DFT results

1. B4 zinc oxide, vacancy on the zinc sublattice, charge -1, spin 1/2, about Cs symmetry, nucleus: Zn with 4 O at 1.94 to 2.00 Å, 2.0 Å from the atom with the most spin, mean of 2 alike: PBEsol on HSE06 geometries (remark: the isotropic part lacks core polarization) a_iso(⁶⁷Zn) -13.0 MHz, axial hyperfine parameter b(⁶⁷Zn) (where A∥ = a + 2b) -1.78 MHz